Simulation summary

Within HISS, an O vacancy with added 2 H near the interface of SiO2 on the polar faces of 4H-SiC (0.7 Å from interface 2 on the amorphous SiO₂ side, C-face (0001̄) 4H-SiC/SiO₂ interface) (remark: one site in one model; shallow levels aren't counted) is found to have a charge state stable throughout the bandgap of 4H-SiC of 0.00 e.
A H–Sn defect pair (Hᵢ–Sn(Hf)) in monoclinic HfO₂ (total magnetic moment 0 μB for q = -1 and 1 μB for q = -2, metastable configuration at q = -2) was studied in DD-r²SCAN (remark: one charge is never the lowest (negative U); the pair isn't bound at some charges; the host also self-traps holes; such values missed their lab check), where its vertical emission energy for radiative hole capture at charge state -2 equals 4.32 eV.
A Ga atom (bonded to 6 O at 1.94 to 2.10 Å) in amorphous Ga2O3 (defect-free, quenched sample 6) was studied in LAK on r²SCAN geometries (remark: such values missed their lab check; a learned potential made the glass), where its quadrupole interaction constant C_Q of the ⁷¹Ga nucleus equals -8.2 MHz.
A substitutional Ag dopant (Ag(C)) in C in Fd3̄m (charge -1, spin 1, about C3v symmetry, nucleus: C with 4 C at 1.54 to 1.56 Å, 2.97 Å from the atom with the most spin, mean of 3 alike) was studied in r²SCAN on HSE06 geometries, where its spin-up minus spin-down electron count in the atom's Voronoi cell equals 0.015 electrons.
Within PBEsol on HSE06 geometries, a vacancy–P defect pair (v(Hf)–P(Si)) in zircon-type HfSiO₄ (charge 0, spin 1/2, about C1 symmetry, nucleus: O with 1 Si at 1.63 Å and 2 Hf at 2.10 to 2.33 Å, 2.76 Å from the atom with the most spin) (remark: this charge is never the stable one) is found to have an a_iso(¹⁷O) of -4.46 MHz, an electron–nuclear dipolar coupling constant T for ¹⁷O (A∥ = A_iso + 2T) of -8.28 MHz and a spin-up minus spin-down electron count in the atom's Voronoi cell of 0.050 electrons.
Within r²SCAN, P migration by the interstitial mechanism in Ta2N in P-31m (at rest P takes a site of N and pushes that atom out) (remark: not checked against measurements; the lowest interstitial has a host atom off its site, which may take a high barrier to reach; in the undisturbed crystal it would dissolve less, bind to vacancies more strongly and perhaps move faster; reaching this path from the most stable site may cost more) is found to have an activation energy for migration in the (001) plane neglecting zero-point energy of 2.63 eV and an energy barrier to diffusion parallel to the (001) plane including zero-point vibrational energy of 2.60 eV.
Within r²SCAN+rVV10, one Ga atom on free-standing monolayer 1H-MoS2 with Re in place of one Mo (where it lands) is found to have an electrons lost by Ga according to Bader charge analysis of 0.67 e, a Hirshfeld magnetic moment of Ga of 0.00 Bohr magnetons, a total spin magnetic moment of 0.0 Bohr magnetons and a shortest Ga-S distance of 2.61 Å.
An O atom (bonded to 3 W at 2.06 to 2.35 Å and 1 Hf at 2.06 Å; 2.6 Å from the defect's centre; 1.4 Å outside the electrode's outer plane) at interstitial O (1.3 Å outside the electrode's outer plane) in a stack of W(110)/a-HfO₂/W(110) stack with 6.2 extra O atoms per nm² was studied in r²SCAN ΔSCF (remark: atoms' shifts narrowly missed their lab check; one small model of the interface; the stack has a lower, rebuilt form; includes a wider rearrangement of the stack), where its O 1s chemical shift relative to the same atom in the absence of the defect equals 0.53 eV.
an O vacancy with added 2 H near the interface of SiO2 on GaN(1-100) (0.7 Å into the amorphous SiO2 from interface 1) was studied in HSE (remark: one site in one model; this method missed its lab check), where its a_iso (69Ga, atom with the most spin, q = +1) equals 1792.9 MHz.
Within RPBE at r²SCAN's lattice, a Ga–P defect pair (Gaᵢ–P(N)) in GaN (charge +1, C1 symmetry, local vibrational mode: the 3rd highest of 4 found about its light atoms, in a phonon gap) (remark: its lab check passed, but had no case like this) is found to have a harmonic wavenumber ν̃ of 404 cm^-1.
the cleavage of the Si–N bond of the silicon nitride cluster model SiF₃-N(SiH₃)₂ by HF in aqueous solution (2 extra explicit H2O, [etchant] = 1 M, associative pathway) was studied in r²SCAN-D4/SMD//B3LYP-D4 (remark: this method missed its lab check; the change with temperature is unreliable; ωB97M-V's Si-N barriers are far below those from measured etch rates), where its log10 of the per-bond transition state theory rate in s⁻¹ at 80 °C in 1 M etchant equals 7.5.
Within r²SCAN+rVV10//rev-vdW-DF2, the reaction Ni(Me-amd)2(g) + 4 SiH3Cl(g) → NiSi2(s) + 2 CH3NC(CH3)NCH2(g) + 2 SiCl2(g) + 7 H2(g) (Me-amd: N,N'-dimethylacetamidinate) (remark: this method missed its lab check, putting depositions too far uphill) is found to have a ΔE_elec of reaction of 4.04 eV, a ΔG_rxn (200 °C, each gas at 1 bar) of -0.12 eV, a ΔG_rxn (300 °C, each gas at 1 bar) of -0.86 eV and a ΔG_rxn (400 °C, each gas at 1 bar) of -1.61 eV.
Within r²SCAN+rVV10//rev-vdW-DF2, the reaction Zr(N(CH3)2)3Cp(g) + 4 Al(C2H5)3(g) → ZrAl3(s) + Al(C2H5)2Cp(g) + 3 CH3NCH2(g) + 10 C2H4(g) + 13/2 H2(g) (remark: this method missed its lab check, putting depositions too far uphill) is found to have a ΔE_elec of reaction of 14.21 eV, a ΔG_rxn (200 °C, each gas at 1 bar) of 2.63 eV, a ΔG_rxn (300 °C, each gas at 1 bar) of 0.61 eV and a ΔG_rxn (400 °C, each gas at 1 bar) of -1.40 eV.
The recoil ejection of GaBr from the surface of OH-terminated a-InGaZnO₄, reconstructed, with 5.2 Br/nm² substituted for OH (kick along the outward normal to the group GaBr as a whole with ligands that it shared with its neighbours, which has 4 Ga-O and 1 Br-In bonds to the surface and whose Ga lies 2.33 Å below the highest atom, 1.16 nm² cell at 0 K) was studied in PBEsol on r²SCAN geometries (remark: not checked against measurements; a learned potential made the glass), where its unrelaxed removal energy of neutral GaBr (all atoms fixed) equals 9.22 eV.
An O atom (bonded to 2 In and 1 Ga; 3.46 Å from the defect) at interstitial H (charge +1; as a hydroxyl; nearest metals Zn at 2.5 Å, Ga at 2.6 Å, In at 2.6 Å, In at 2.7 Å and In at 2.7 Å) in In-Ga-Zn oxide (amorphous, 2:3:1 metal atomic ratio) was studied in LAK on r²SCAN geometries (remark: such values missed their lab check; a learned potential made the glass), where its NQCC C_Q for ¹⁷O equals 5.99 MHz.
Within HSE, Ir on Ti's site in tetragonal SrTiO3 in I4/mcm (net spin 3 μB at charge +2 and 2 μB at charge +1) (remark: depends on the cell's size; may include a distortion of the host itself) is found to have a double donor level (2+/+) above E_v of 1.28 eV and a double donor level (2+/+) below E_c of 2.07 eV.
Within G0W0@ωB97X-D3(BJ)//ωB97X-D3(BJ), gaseous TaEtCl (name: chloro(ethyl)tantalum) (remark: not checked against measurements; a ground state's spin is unsure) is found to have a binding energy of occupied level 13 counted down from the HOMO, degenerate levels counted once of 24.6 eV.
An In atom (with a share of the trapped electrons; neighbours O at 2.04, 2.08, 2.18 and 2.24 Å; H at 2.27 Å; nearest metal In at 2.97 Å; 2.27 Å from the defect) at an O vacancy holding one H (charge -1; as H on metal; the missing O was bonded to 1 In, 2 Ga and 1 Zn; nearest metals Ga at 1.8 Å, Ga at 2.2 Å, In at 2.5 Å, Ga at 3.0 Å and Zn at 3.2 Å) in amorphous In-Ga-Zn oxide (In:Ga:Zn = 3:2:1) was studied in r²SCAN (remark: such values missed their lab check, which had only other elements; a learned potential made the glass; it may ionize in a larger cell; metals trap two of the electrons, and in HSE06 such forms are almost never as stable as charge +1; includes a lasting rearrangement of the glass; the sign means little, as η is near 1), where its C_Q(¹¹⁵In) equals -337 MHz and its quadrupole asymmetry parameter η equals 0.86.
Within r²SCAN, interstitial Si near the interface of Si4O5N2 on Si(001) (1.6 Å into the Si from interface 1, bonded to 1 N + 1 O + 1 Si at charge +2, bonded to 2 Si at charge -1) (remark: one site in one model; a metastable level in HSE06; the defect moves or rebonds away from this site; its depth differs with its charge; the same calculation in HSE06 missed its lab check) is found to have a trap energy E_T − E_V for the +2/+1 transition, referenced to the Si valence band of 0.22 eV.
COOH(a) → CO(a) + OH(a) at the Al-terminated Ni₂Al₃(101̄1) surface was studied in rev-vdW-DF2 (remark: this method missed its lab check), where its activation energy from the adsorbed reactant equals 0.59 eV.
a gas-phase intermediate on the protolysis route from Ta(NH₂)I₄ + NH₃ to Ta(NH₂)₂I₃ + HI (singlet PES, new Ta–N bond alongside the initial H–N bond, without any other reacting bonds) was studied in ωB97X-D3(BJ), where its length of the Ta–I bond that is cleaved in the reaction equals 4.36 Å, its MBO of the Ta–I bond that breaks in the reaction equals 0.09, its length of the H–N bond that is cleaved in the reaction equals 1.05 Å, its MBO of the H–N bond that breaks in the reaction equals 0.84, its tantalum–nitrogen distance for the bond that the reaction forms equals 2.25 Å and its Mayer bond order (MBO) of the Ta–N bond created during the reaction equals 0.56.
In replacing Al (In(Al)) in α-Al₂O₃ (most stable geometry for each charge state) was studied in HSEsol (remark: the supercell may bias an open shell's anisotropy; not checked against measurements), where its lowest of the three principal elastic dipole components, charge +1, Fermi level pinned to the VBM (positive = lattice dilation) equals 14.6 eV, its middle of the three eigenvalues of the elastic dipole P, charge state q = +1, Fermi level pinned at the VBM, P > 0 for expansion equals 17.5 eV and its highest principal component of the elastic dipole tensor, P_max (charge state +1, Fermi level at the valence band maximum, positive for expansion of the host) equals 21.4 eV.
the protonolysis reaction WF₆(g) + CH₃SH(g) → W(CH₃S)F₅(g) + HF(g) was studied in transition-state theory with Eckart tunneling on CCSD(T)//ωB97X-D3(BJ) (remark: the same calculation in ωB97M-V missed its lab check on rates; its basis overbinds saddles with such heavy atoms, so the barrier is probably too low), where its log₁₀[k_∞(100 °C)/(cm³ molec⁻¹ s⁻¹)] equals -27.9, its log₁₀[k_∞(200 °C)/(cm³ molec⁻¹ s⁻¹)] equals -25.0, its log₁₀[k_∞(300 °C)/(cm³ molec⁻¹ s⁻¹)] equals -23.0 and its log₁₀[k_∞(400 °C)/(cm³ molec⁻¹ s⁻¹)] equals -21.7.
the reactant complex of the gas-phase silylation Ni(acac)2 + SiH2Cl2 → Ni(SiHCl2)(acac) + Hacac (triplet; Hacac: acetylacetone (enol), acac: acetylacetonate) was studied in r²SCAN-D4//ωB97X-D3(BJ) (ωB97X-V for some structures) (remark: not checked against measurements; a ground state's spin is unsure), where its enthalpy minus the summed enthalpies of the isolated reactants, all at 298 K equals -33.6 kJ/mol.
Within HSE06 on r²SCAN geometries, a Zn atom (bonded to 5 O; to 4 O without the defect; 2.46 Å from the defect) at interstitial H (charge -1; as a hydroxyl; nearest metals Zn at 2.5 Å, Zn at 2.5 Å, In at 2.7 Å, Zn at 2.7 Å and Zn at 2.8 Å) in amorphous In-Ga-Zn oxide (In:Ga:Zn = 1:1:4) (remark: such values missed their lab check; a learned potential made the glass; metals trap two of the electrons, and in HSE06 such forms are almost never as stable as charge +1; includes a lasting rearrangement of the glass) is found to have a ⁶⁷Zn quadrupole coupling C_Q (eQV_zz/h) of 5.8 MHz.
a single Ti adatom on a 1.5% biaxially stretched Ti(0001) surface was studied in transition-state theory on PBEsol (remark: not checked against measurements; only a scale, as the barrier is under 3 kT), where its k_hop per path along the easiest direction (T = 100 °C) equals 6.6e+10 s⁻¹, its k_hop per path along the easiest direction (T = 250 °C) equals 1.5e+11 s⁻¹ and its k_hop per path along the easiest direction (T = 400 °C) equals 2.4e+11 s⁻¹.
H₃O⁺-assisted hydrolysis of Zr(OH)₃–OZr(OH)₃ (a cluster mimicking ZrO₂) at the Zr–O bond in water (cluster-continuum, 1 added explicit waters, etchant at 1 M, hydrolysis path) was studied in PBE0-D3(BJ)/SMD//B3LYP-D4 (remark: this method missed its lab check; includes the metal's uptake of water; the metal may hold too few waters; with so few waters the separated reactants lie too high, so the etchant seems too reactive; forms with a further bridge, which can be much lower, were left out), where its ΔG‡ (Zr–O cleavage, 25 °C, vs. separated reactants) equals -15.4 kJ/mol and its relative free energy of the product complex (PC) at 25 °C, with the sum of the isolated reactants set to zero equals -21.4 kJ/mol.
Within B2GP-PLYP-D3(BJ)//ωB97X-D3(BJ), the gas-phase dissociative electron attachment e⁻ + Mg(NH2)(NHtBu) → Mg(NH2) + NHtBu⁻ (remark: not checked against measurements) is found to have a thermodynamic energy threshold E_thr at 0 K of 2.60 eV.
Within RPBE, a single Pt adatom at an A step (with a square microfacet) of Mg(0001) (remark: the adatom is metastable, as it's lower once it enters or rearranges the surface) is found to have an energy at the lower step edge relative to the terrace of -0.958 eV.
the reactant-complex minimum on the gas-phase potential energy surface for the oxidative addition RhCl(PF₃) + HBr → RhHBrCl(PF₃) (triplet electronic state) was studied in ωB97X-D3(BJ), where its entropy minus the summed entropies of the isolated reactants, all at 1 bar and 298 K equals -119.7 J/(mol K), its Hirshfeld charge of the first reactant fragment equals -0.10 e and its N_α − N_β on the first reactant fragment equals 1.91.
The etch step (*Ge)Si(OH)3 + HCl(g) → *GeH + SiCl(OH)3(g) (HCl breaking the last Si-Ge back bond) on Ge(111) surface with each topmost Ge atom bonded to one H atom (lateral cell size: 1.25 nm²) was studied in transition-state theory on r²SCAN+rVV10 (remark: this method missed its lab check on barriers), where its log10(r/s⁻¹) for barrier crossing per vacant site from the gas at 1 Torr and 25 °C equals -11.0, its log10(r/s⁻¹) for barrier crossing per vacant site from the gas at 1 Torr and 250 °C equals -5.6, its log10(r/s⁻¹) for barrier crossing per vacant site from the gas at 1 Torr and 600 °C equals -2.7, its base-10 logarithm of the first-order rate constant in s⁻¹ for reaction of the adsorbed reactant at 25 °C equals -6.5, its base-10 logarithm of the first-order rate constant in s⁻¹ for reaction of the adsorbed reactant at 250 °C equals 1.3 and its base-10 logarithm of the first-order rate constant in s⁻¹ for reaction of the adsorbed reactant at 600 °C equals 5.4.
An O atom (neighbours Ga at 1.98 Å (which has 5 O), Ga at 2.03 Å (5 O), In at 2.22 Å (6 O), In at 2.24 Å (6 O)) in non-crystalline In-Ga oxide of metal composition In:Ga = 3:1 (undefected host, quenched structure no. 7, broadening width 1 eV, energies corrected to reproduce the experimental peak in ZnO) was studied in LAK with a full core hole on r²SCAN geometries (remark: such values missed their lab check; a learned potential made the glass), where its O K-edge absorption threshold (taken at a cross-section of 0.25 Mb) equals 532.00 eV, its O K-edge XAS centroid (528–548 eV) equals 538.58 eV, its energy of the 1st of 3 peaks in the oxygen K-edge X-ray absorption spectrum equals 533.9 eV, its position of the 2nd of 3 oxygen K-edge absorption peaks equals 536.3 eV and its E_peak (O K-edge absorption, peak 3 of 3) equals 539.6 eV.